{"formula": "Sc8CuAg3Al4", "sg": "Pm-3m", "xc": "LDA (VWN)", "remark": "doubtful: it includes the strain energy of another functional's geometry", "mixing enthalpy with respect to Fm-3m Sc2CuAl and Fm-3m Sc2AgAl [meV atom⁻¹]": -0.843}